* gaseous triethoxyarsine (As(OEt)3), As atom (bonded to 3 O), isolated molecule: HSE06 ΔSCF on r²SCAN+rVV10 geometries (remark: its lab check passed, but lacked some of these elements) core-level As 3d5/2 binding-energy shift (relative to As bonded to 3 H in gaseous AsH3) 0.69 eV
* bare a-InGaZnO$_4$, As atom (bonded to 3 H, and to Zn of the surface) of intact adsorbed AsH3, coverage 0.86 per nm²: PBEsol ΔSCF on r²SCAN+rVV10 geometries (remark: not checked against measurements; one small patch, and a learned potential made the glass) core-level As 3d5/2 binding-energy shift (relative to As bonded to 3 H in gaseous AsH3) 0.57 eV
* GaAs(110) (clean surface), surface As atom (bonded to H and 3 Ga; 0.4 Å below the adsorbate-free surface's top heavy atom) beside reacted HCl (split into Cl (on Ga) and H (on As)), coverage 0.74 per nm²: PBEsol ΔSCF on r²SCAN+rVV10 geometries (remark: its lab check passed, but had no case like this; other products may be lower) core-level As 3d5/2 binding-energy shift (relative to the substrate's own line) 0.73 eV
* bare InAs(110), surface As atom (bonded to 3 In; level with the surface's top heavy atom; one of 6 alike): HSE06 ΔSCF on r²SCAN+rVV10 geometries core-level As 3d5/2 binding-energy shift (relative to the substrate's own line) -0.14 eV
* bare α-Al2O3(0001), As atom (bonded to 3 H, and to Al of the surface) of intact adsorbed AsH3, coverage 0.73 per nm²: r²SCAN ΔSCF on r²SCAN+rVV10 geometries (remark: not checked against measurements) core-level As 3d5/2 binding-energy shift (relative to As bonded to 3 H in gaseous AsH3) 0.54 eV, initial-state part of the As 3d5/2 shift (relative to As bonded to 3 H in gaseous AsH3) 1.71 eV, final-state (screening) part of the As 3d5/2 shift (relative to As bonded to 3 H in gaseous AsH3) -1.17 eV
* Mo(110), with half a layer of O in threefold hollows (2×1), As atom (bonded to 3 H, and to Mo of the surface) of intact adsorbed AsH3, coverage 0.89 per nm²: PBEsol ΔSCF on r²SCAN+rVV10 geometries (remark: not checked against measurements; at best metastable, as a reacted form is lower) core-level As 3d5/2 binding-energy shift (relative to As bonded to 3 H in gaseous AsH3, after adding the adsorbate-free surface's work function) -1.23 eV
* clean (0001) surface of cobalt, As atom (bonded to 3 Co of the surface) of reacted AsH3 (split into As (on Co) and 3 × H (on Co)), coverage 1.19 per nm²: PBEsol ΔSCF on r²SCAN+rVV10 geometries (remark: not checked against measurements; other products may be lower) core-level As 3d5/2 binding-energy shift (relative to As bonded to 3 H in gaseous AsH3, after adding the adsorbate-free surface's work function) -3.47 eV
* gaseous trimethylarsine (AsMe3), As atom (bonded to 3 C), isolated molecule: r²SCAN ΔSCF on r²SCAN+rVV10 geometries (remark: its lab check passed, but lacked some of these elements) core-level As 3d5/2 binding-energy shift (relative to As bonded to 3 H in gaseous AsH3) -1.23 eV, initial-state part of the As 3d5/2 shift (relative to As bonded to 3 H in gaseous AsH3) -0.53 eV, final-state (screening) part of the As 3d5/2 shift (relative to As bonded to 3 H in gaseous AsH3) -0.70 eV
* amorphous HfO2 with 6.7 OH per nm², As atom (bonded to 3 H, and to Hf of the surface) of intact adsorbed AsH3, coverage 0.84 per nm²: HSE06 ΔSCF on r²SCAN+rVV10 geometries (remark: not checked against measurements; one small patch, and a learned potential made the glass) core-level As 3d5/2 binding-energy shift (relative to As bonded to 3 H in gaseous AsH3) -1.10 eV
* clean (0001) surface of ruthenium, As atom (bonded to 3 Ru of the surface) of reacted AsH3 (split into As (on Ru) and 3 × H (on Ru)), coverage 0.99 per nm²: RPBE ΔSCF on r²SCAN+rVV10 geometries (remark: not checked against measurements; other products may be lower) core-level As 3d5/2 binding-energy shift (relative to As bonded to 3 H in gaseous AsH3, after adding the adsorbate-free surface's work function) -3.73 eV
* clean (111) surface of iridium, As atom (bonded to 3 H, and to Ir of the surface) of intact adsorbed AsH3, coverage 0.98 per nm²: RPBE ΔSCF on r²SCAN+rVV10 geometries (remark: not checked against measurements; at best metastable, as a reacted form is lower) core-level As 3d5/2 binding-energy shift (relative to As bonded to 3 H in gaseous AsH3, after adding the adsorbate-free surface's work function) -0.97 eV